ZnO(0001) (wurtzite, hydroxylated, 5.6 bridging OH/nm²), surface Zn atom (bonded to 3 O, and to F of the adsorbate; 1.2 Å below the adsorbate-free surface's top heavy atom) beside reacted NF3 (split into NO (with O from the slab, on O) and 3 × F (on Zn)), 0.92 nm⁻² coverage / r2SCAN ΔSCF on r2SCAN+rVV10 geometries (remark: its lab check passed, but had no case like this; the slab has an unscreened polarization field; the slab's own field lowers the top's lines by roughly 0.2 eV against the substrate's; its calibration, in a metal, may not carry over; other products may be lower) / core-level Zn 2p3/2 binding energy (from the vacuum level of the adsorbate-free surface, calibrated to one measured line) 1024.27 eV